First-principles data

We ran HSE06 hybrid DFT on PdGa$_{2}$ (I4/mcm) and found that its DOS within ~0.2 eV of E$_{F}$ is 0.324 states/eV per atom.

We ran DFT-LDA on In$_{2}$PtAg (P4/mmm) and found that its DOS within ~0.2 eV of E$_{F}$ is 0.284 states/eV per atom.

We ran DFT (PBEsol) on CoAuIn3 (P3m1) (at 6 GPa) and found that its DOS within ~0.2 eV of E$_{F}$ is 0.323 states/eV per atom, its ħω_p (directional average) is 4.349 eV, its ab-plane unscreened plasma frequency is 4.786 eV, its ω$_{p}$ ∥ c is 3.305 eV, its (ρλ)_avg over directions is 18.50 10⁻¹⁶ Ω m² and its (ρλ)_ab is 15.47 10⁻¹⁶ Ω m².

We ran DFT-LDA on Y$_{3}$Si$_{2}$ (P4/mbm) and found that its DOS within ~0.2 eV of E$_{F}$ is 0.857 states/eV per atom.

We ran r2SCAN+D3(BJ)-ATM on SrAg$_{2}$Ga (R-3m) (+1.6% uniaxial strain parallel to [1-100]) and found that its DOS within ~0.2 eV of E$_{F}$ is 0.469 states/eV per atom, its mean Fermi speed is 7.008 10⁵ m/s, its energy relative to the unstrained structure is 1.395 meV atom⁻¹ and its uniaxial normal stress (compression negative) is 1.221 GPa.

We ran rVV10 on Zr3SSeTe4 (#156) (+1% biaxial strain in the (0001) plane) and found that its DOS within ~0.2 eV of E$_{F}$ is 0.218 states/eV per atom, its energy relative to the unstrained structure is 1.595 meV atom⁻¹ and its average in-plane stress (σ$_{xx}$ + σ$_{yy}$)/2 (tensile > 0) is 0.818 GPa.

When MgLaNi$_{2}$As$_{2}$ (P-3m1) is calculated with r2SCAN meta-GGA, the DOS within ~0.2 eV of E$_{F}$ is 0.492 states/eV per atom.

We ran DFT (PBEsol) on HfTa$_{2}$W$_{3}$ (Cmm2) and found that its DOS within ~0.2 eV of E$_{F}$ is 0.894 states/eV per atom, its polycrystalline shear modulus in the Voigt-Reuss-Hill approximation is 81.56 GPa, its E$_{VRH}$ is 218.5 GPa, its ħω_p (directional average) is 5.879 eV, its (ρλ)_avg over directions is 8.214 10⁻¹⁶ Ω m² and its Poisson's ratio (Voigt–Reuss–Hill average) is 0.339.

When RuNiGaSi (Pmmm) is calculated with r2SCAN meta-GGA, the DOS within ~0.2 eV of E$_{F}$ is 0.498 states/eV per atom, the mean Fermi speed is 4.235 10⁵ m/s, the ħω_p (directional average) is 5.225 eV and the (ρλ)_avg over directions is 9.908 10⁻¹⁶ Ω m².

When Sn2Si2CGe3 (Amm2) (at 6 GPa) is calculated with HSE12, the DOS within ~0.2 eV of E$_{F}$ is 0.057 states/eV per atom.

We ran r2SCAN meta-GGA on Ca2IrCdC (P4/mmm) (on the lattice of Ca2IrAgC) and found that its DOS within ~0.2 eV of E$_{F}$ is 0.412 states/eV per atom.

When YNiZn$_{4}$ (P-6m2) is calculated with r2SCAN meta-GGA, the DOS within ~0.2 eV of E$_{F}$ is 0.526 states/eV per atom, the ħω_p (directional average) is 4.746 eV, the ab-plane unscreened plasma frequency is 4.370 eV, the ω$_{p}$ ∥ c is 5.421 eV, the (ρλ)_avg over directions is 12.11 10⁻¹⁶ Ω m² and the (ρλ)_ab is 13.55 10⁻¹⁶ Ω m².

When NiGaSn (F-43m) is calculated with DFT (PBEsol), the DOS within ~0.2 eV of E$_{F}$ is 0.349 states/eV per atom, the mean Fermi speed is 9.411 10⁵ m/s, the polycrystalline shear modulus in the Voigt-Reuss-Hill approximation is 43.05 GPa, the E$_{VRH}$ is 113.6 GPa, the C$_{11}$ is 162.1 GPa and the C$_{12}$ is 75.81 GPa.

When Au$_{3}$SF$_{2}$ (Immm) is calculated with r2SCAN+D3(BJ)-ATM, the DOS within ~0.2 eV of E$_{F}$ is 0.220 states/eV per atom.

We ran HSE06 hybrid DFT on MgMo4AlC2 (P-6m2) and found that its DOS within ~0.2 eV of E$_{F}$ is 0.364 states/eV per atom.

We ran BLYP on InGa$_{2}$Al (R-3m) and found that its DOS within ~0.2 eV of E$_{F}$ is 0.426 states/eV per atom and its mean Fermi speed is 11.11 10⁵ m/s.

Experimentally, unstrained Fe0.5Ni0.5 (alloy, Fm-3m) has an ordered moment of 2.6 μB (for Fe, neutron diffraction and magnetometry). We ran HSE03 on L10 NiFe (P4/mmm) (biaxial ε$_{∥}$ = +1.5%, (110) plane) and found that its DOS within ~0.2 eV of E$_{F}$ is 0.362 states/eV per atom, its spin polarization P close to the Fermi level is -38.82 %, its maximum atom-resolved spin moment is 3.429 μB, its energy relative to the unstrained structure is 16.46 meV atom⁻¹ and its average in-plane stress (σ$_{xx}$ + σ$_{yy}$)/2 (tensile > 0) is 4.588 GPa.

When ScV$_{2}$Al$_{4}$ (I4/mmm) is calculated with DFT (PBEsol), the DOS within ~0.2 eV of E$_{F}$ is 0.520 states/eV per atom, the polycrystalline shear modulus in the Voigt-Reuss-Hill approximation is 88.02 GPa, the E$_{VRH}$ is 213.4 GPa, the C$_{11}$ is 207.3 GPa, the C$_{12}$ is 107.2 GPa and the C$_{13}$ is 57.58 GPa.

We ran r2SCAN+rVV10 on chromium tetraboride (Immm) ((001) plane strained biaxially by +1.6%, remaining dimensions unchanged) and found that its DOS within ~0.2 eV of E$_{F}$ is 0.121 states/eV per atom, its energy relative to the unstrained structure is 7.650 meV atom⁻¹ and its average in-plane stress (σ$_{xx}$ + σ$_{yy}$)/2 (tensile > 0) is 10.05 GPa.

When ScZnAg$_{2}$ (P4mm) is calculated with r2SCAN meta-GGA, the DOS within ~0.2 eV of E$_{F}$ is 0.591 states/eV per atom, the mean Fermi speed is 4.304 10⁵ m/s, the ħω_p (directional average) is 4.703 eV, the ab-plane unscreened plasma frequency is 4.735 eV, the ω$_{p}$ ∥ c is 4.638 eV and the (ρλ)_avg over directions is 11.87 10⁻¹⁶ Ω m².

We ran DFT (PBEsol) on VIr$_{3}$ (Pm-3m) (+3% uniaxial strain parallel to [001]) and found that its DOS within ~0.2 eV of E$_{F}$ is 0.586 states/eV per atom, its mean Fermi speed is 4.609 10⁵ m/s and its uniaxial normal stress (compression negative) is 12.63 GPa.

We ran OFR2 on Lu$_{2}$PdAl$_{6}$ (P-3m1) and found that its DOS within ~0.2 eV of E$_{F}$ is 0.443 states/eV per atom.

We ran DFT-LDA on Zr3N2 (R-3c) and found that its DOS within ~0.2 eV of E$_{F}$ is 0.437 states/eV per atom.

We ran HSE12s on Sr$_{2}$CuCoSi$_{2}$ (P-4m2) and found that its DOS within ~0.2 eV of E$_{F}$ is 0.335 states/eV per atom, its spin polarization P close to the Fermi level is 0.23 % and its maximum atom-resolved spin moment is 1.934 μB.

When HfPdCuIn (F-43m) is calculated with r2SCAN meta-GGA, the DOS within ~0.2 eV of E$_{F}$ is 0.362 states/eV per atom, the mean Fermi speed is 5.494 10⁵ m/s, the ħω_p (directional average) is 4.291 eV and the (ρλ)_avg over directions is 15.96 10⁻¹⁶ Ω m².

We ran r2SCAN meta-GGA on CrMn$_{2}$Ni (Fm-3m) and found that its DOS within ~0.2 eV of E$_{F}$ is 0.451 states/eV per atom, its mean Fermi speed is 2.048 10⁵ m/s, its spin polarization P close to the Fermi level is 77.20 % and its maximum atom-resolved spin moment is 3.907 μB.

We ran DFT (PBEsol) on SnTe$_{3}$ (P4/mmm) (remark: doubtful) and found that its DOS within ~0.2 eV of E$_{F}$ is 0.519 states/eV per atom and its mean Fermi speed is 9.366 10⁵ m/s.

When NbMo$_{2}$ (Cmcm) is calculated with r2SCAN+rVV10, the DOS within ~0.2 eV of E$_{F}$ is 0.479 states/eV per atom.

We ran DFT-LDA on BaCa$_{2}$Al (P4/mmm) (cell parameters taken from BaCa$_{2}$Mg) (remark: doubtful) and found that its DOS within ~0.2 eV of E$_{F}$ is 1.253 states/eV per atom.

We ran PBEsol+SOC on ScIrSi3 (I4mm) and found that its DOS within ~0.2 eV of E$_{F}$ is 0.317 states/eV per atom.

When beta-TiIr (Pm-3m) is calculated with HSE06 hybrid DFT, the DOS within ~0.2 eV of E$_{F}$ is 1.464 states/eV per atom and the energy relative to the Cmmm phase is 208.4 meV atom⁻¹.

When SnPtS$_{2}$Te$_{2}$ (P3m1) (biaxial ε$_{∥}$ = +1%, (0001) plane) is calculated with DFT-LDA, the DOS within ~0.2 eV of E$_{F}$ is 0.312 states/eV per atom.